Task: estimate the r2SCAN result for the (100) CoCu<sub>2</sub>Ni<sub>3</sub> surface in Pmn2<sub>1</sub>, no. 31 (7.4 Å thick).
Answer: density of states within about 0.2 eV of the Fermi level 0.789 states/eV per atom, spin polarisation near the Fermi level -61.23 % and largest spin moment on one atom 2.138 μB

Task: estimate the r2SCAN result for a neutral iron-on-platinum antisite defect (next to 11 Fe and 1 Mn) in Fe<sub>8</sub>MnPdPt<sub>2</sub> in Pm, no. 6 (vs. pure elements, 24 atoms/cell) (remark: not the ground state; doubtful: it includes the strain energy of another functional's geometry).
Answer: defect formation energy 0.62 eV

Task: estimate the r²SCAN+D3(BJ) result for Hf substituting for Cd in Ag2CdSiS4 in Pmn21 (1 in 4) (remark: doubtful: it includes the strain energy of another functional's geometry).
Answer: substitution energy 0.75 eV

Task: estimate the LC-ωPBE result for Pb substituting for Ga in Li2InGaSe4 in I-4 (1 in 5).
Answer: calculated gap between filled and empty levels 4.952 eV, net spin moment of the cell 1 μB and largest spin moment on one atom 0.159 μB

Task: estimate the vdW-DF-C09 result for Br<sub>6</sub>KNa<sub>2</sub>Y in R3, no. 146 (remark: doubtful).
Answer: hole mass (harmonic mean over directions) 7.418 m_e

Q: What does MACE-MPA-0 (machine-learned potential) give for Mo<sub>4</sub>RhV<sub>5</sub> in P4/mmm, no. 123?
A: The volume is 14.4 Å³/atom.

Task: estimate the r²SCAN+rVV10 result for Os<sub>2</sub>P<sub>12</sub>Ru in P-1, no. 2.
Answer: onset of strong absorption (10 per μm) 2.133 eV, reflectance at 589 nm 42.53 %, refractive index at 589 nm 4.708, extinction coefficient at 589 nm 0.433, refractive index at 193 nm 2.239 and extinction coefficient at 193 nm 3.032

Task: estimate the MACE-MPA-0 (machine-learned potential) result for Ru<sub>4</sub>ScZr<sub>3</sub> in R-3m, no. 166.
Answer: bulk modulus 179 GPa